Calculated properties

Crystal	Space group	System	Theory	Remark	Result
trigonal SrNiTeO<sub>6</sub>	No. 149	+1.2% biaxial strain in the (0001) plane	DFT-PBEsol	doubtful	mean high-frequency relative permittivity 5.581; direction-averaged n(0) 2.362
triclinic AgGaBr<sub>2</sub>I<sub>2</sub>	No. 1	-	r²SCAN+D3(BJ)-ATM	-	mean high-frequency relative permittivity 3.591; direction-averaged n(0) 1.895
cubic MgZnY<sub>4</sub>O<sub>8</sub>	No. 216	-	DFT-PBEsol	-	mean high-frequency relative permittivity 4.006; direction-averaged n(0) 2.002; Δn (n<sub>e</sub> − n<sub>o</sub>) 0.000
triclinic Sn<sub>3</sub>Pb<sub>5</sub>O<sub>12</sub>	No. 1	+1% biaxial strain in the (001) plane, other dimensions held	DFT-r2SCAN	doubtful	mean high-frequency relative permittivity 6.254; direction-averaged n(0) 2.501
Cu2ScAlSe4	I-42m	+0.5% biaxial strain in the (001) plane	DFT-PBEsol	doubtful	mean high-frequency relative permittivity 8.770; direction-averaged n(0) 2.961
rhombohedral KTaF<sub>6</sub>	No. 166	-	EV93	-	mean high-frequency relative permittivity 2.103; direction-averaged n(0) 1.450; Δn (n<sub>e</sub> − n<sub>o</sub>) 0.017
orthorhombic MgGePAs	No. 24	on the lattice of MgSnPAs	DFT-PBEsol	doubtful	mean high-frequency relative permittivity 12.66; direction-averaged n(0) 3.558
SnGeSiO6	P312	-4.5% biaxial strain in the (0001) plane, other dimensions held	N12	-	mean high-frequency relative permittivity 3.650; direction-averaged n(0) 1.910; Δn (n<sub>e</sub> − n<sub>o</sub>) -0.006
rhombohedral Rb<sub>3</sub>RhF<sub>6</sub>	No. 148	-	DFT-r2SCAN	-	mean high-frequency relative permittivity 2.248; direction-averaged n(0) 1.499; Δn (n<sub>e</sub> − n<sub>o</sub>) 0.004
monoclinic Y<sub>5</sub>InN<sub>6</sub>	No. 10	-	DFT-PBEsol	doubtful	mean high-frequency relative permittivity 10.25; direction-averaged n(0) 3.201
cubic Tl<sub>2</sub>SBr<sub>6</sub>	No. 225	-	DFT (LDA)	-	mean high-frequency relative permittivity 8.099; direction-averaged n(0) 2.846; Δn (n<sub>e</sub> − n<sub>o</sub>) 0.000
tetragonal Al<sub>2</sub>AsSb	No. 115	-	DFT-PBEsol	doubtful	mean high-frequency relative permittivity 11.24; direction-averaged n(0) 3.353
Sr2GeO4	Ama2	-3% biaxial strain in the (010) plane, other dimensions held	r²SCAN+D3(BJ)	-	mean high-frequency relative permittivity 3.225; direction-averaged n(0) 1.796
orthorhombic Na<sub>2</sub>InGaH<sub>4</sub>	No. 38	+0.8% uniaxial strain along [001]	DFT-PBEsol	doubtful	mean high-frequency relative permittivity 7.432; direction-averaged n(0) 2.726
tetragonal BaWSe<sub>4</sub>	No. 141	+2% biaxial strain in the (001) plane	DFT-r2SCAN	-	mean high-frequency relative permittivity 4.793; direction-averaged n(0) 2.189
tetragonal MgZn<sub>4</sub>Se<sub>5</sub>	No. 119	on the lattice of MgZn4S5	DFT-PBEsol	-	mean high-frequency relative permittivity 6.657; direction-averaged n(0) 2.580; Δn (n<sub>e</sub> − n<sub>o</sub>) -0.027